DFT results

Task: estimate the PET-OMat-S+D3(BJ) (machine-learned potential) result for ordered SnS₁.₅Se₀.₅ (space group #12).
Answer: relative energy vs. P1̄ ordering -1.082 meV atom⁻¹